Simulation summary

According to r²SCAN, a Zn atom (bonded to 4 O; 2.39 Å from the defect) at an O vacancy holding two H (charge +2; as one H on metal and a hydroxyl; the missing O was bonded to 3 Ga; nearest metals Ga at 1.6 Å, Ga at 2.0 Å, Ga at 2.3 Å, Zn at 3.1 Å and Ga at 3.2 Å) in amorphous ternary oxide containing gallium and zinc in a mole ratio of 2 to 1 (remark: such values missed their lab check; a learned potential made the glass) has a C_Q (e²qQ/h) of ⁶⁷Zn of -24.6 MHz and an EFG asymmetry parameter η of 0.14.

At the r2SCAN with semicore states level, a Zn atom (bonded to 4 O at 1.93 to 1.98 Å) (the higher in coupling of 2 such) in amorphous In-Zn oxide (In:Zn = 1:1) (defect-free, quenched sample 3) (remark: such values missed their lab check; a learned potential made the glass) shows a C_Q (e²qQ/h) of ⁶⁷Zn of 30.2 MHz.

According to HSE06 on r2SCAN geometries, a Zn atom (bonded to 5 O; 2.94 Å from the defect) at an O vacancy (charge +2; the missing O was bonded to 2 In, 1 Ga and 1 Zn; nearest metals In at 2.4 Å, In at 2.5 Å, Zn at 2.6 Å, Ga at 2.8 Å and Zn at 2.9 Å) in amorphous In-Ga-Zn-O (In:Ga:Zn = 2:1:3) (remark: such values missed their lab check; a learned potential made the glass) has a C_Q (e²qQ/h) of ⁶⁷Zn of 12.7 MHz.

At the r²SCAN level, a Zn atom (bonded to 4 O; 3.68 Å from the defect) at an O vacancy (charge 0; the missing O was bonded to 2 In, 1 Ga and 1 Zn; nearest metals Ga at 1.8 Å, In at 2.1 Å, In at 2.1 Å, Zn at 2.5 Å and Ga at 3.5 Å) in amorphous In-Ga-Zn-O (In:Ga:Zn = 5:1:3) (remark: such values missed their lab check; a learned potential made the glass; the sign means little, as η is near 1) shows a C_Q (e²qQ/h) of ⁶⁷Zn of 16.6 MHz and an EFG asymmetry parameter η of 0.93.

At the r²SCAN level, a Zn atom (bonded to 3 O and 1 H; to 4 O without the defect; 1.71 Å from the defect) at an O vacancy holding one H (charge +1; as H on metal; the missing O was bonded to 1 In, 1 Ga and 2 Zn; nearest metals Ga at 1.9 Å, Zn at 2.1 Å, Zn at 2.5 Å, In at 2.6 Å and Ga at 3.5 Å) in amorphous phase of InGaZnO4 (3 K/ps quench) (remark: such values missed their lab check; a learned potential made the glass) shows a C_Q (e²qQ/h) of ⁶⁷Zn of 13.4 MHz and an EFG asymmetry parameter η of 0.64.

At the r²SCAN level, a Zn atom (bonded to 5 O; 3.90 Å from the defect) at an O vacancy holding two H (charge 0; as two H on metals; the missing O was bonded to 2 In and 1 Ga; nearest metals In at 1.8 Å, Ga at 1.8 Å, In at 2.3 Å, Ga at 3.1 Å and Ga at 3.2 Å) in amorphous In-Ga-Zn-O (In:Ga:Zn = 1:3:2) (remark: such values missed their lab check; a learned potential made the glass) shows a C_Q (e²qQ/h) of ⁶⁷Zn of -13.5 MHz and an EFG asymmetry parameter η of 0.29.

At the r²SCAN level, a Zn atom (bonded to 4 O; 3.62 Å from the defect) at an O vacancy holding one H (charge +1; as H on metal; the missing O was bonded to 2 In and 2 Zn; nearest metals Zn at 1.8 Å, In at 2.1 Å, In at 2.3 Å, Zn at 2.5 Å and In at 3.1 Å) in amorphous In-Ga-Zn oxide (In:Ga:Zn = 1:1:2) (remark: such values missed their lab check; a learned potential made the glass) shows a C_Q (e²qQ/h) of ⁶⁷Zn of 24.9 MHz and an EFG asymmetry parameter η of 0.50.

According to HSE06 on r2SCAN geometries, a Zn atom (neighbours O at 1.85, 1.88 and 1.95 Å; nearest metal Zn at 2.90 Å; 2.43 Å from the defect) at an O vacancy (charge +2; the missing O was bonded to 2 In and 2 Zn; nearest metals In at 2.2 Å, Zn at 2.3 Å, Zn at 2.4 Å, In at 2.6 Å and Zn at 3.4 Å) in amorphous ternary oxide containing indium and zinc in a mole ratio of 1 to 2 (remark: such values missed their lab check; a learned potential made the glass; includes a lasting rearrangement of the glass) has a C_Q (e²qQ/h) of ⁶⁷Zn of 54.5 MHz and an EFG asymmetry parameter η of 0.49.